Computed values

formula; system; theory; remark; result
gas-phase ion-pair formation e⁻ + SiMe2Br → SiMeBr⁺ + CH3⁻ + e⁻; -; r2SCAN-D4//ωB97X-D3(BJ); not checked against measurements; thermochemical reaction threshold ΔE(0 K) 10.82 eV
a single Al adatom on bare monoclinic HfO2(-111); unreacted with the surface; rev-vdW-DF2; "the same calculation in r2SCAN+rVV10 missed its lab check; rests on an intact structure that is metastable against reacting with the surface"; adatom binding energy Eb, free-atom reference (positive = bound) 2.15 eV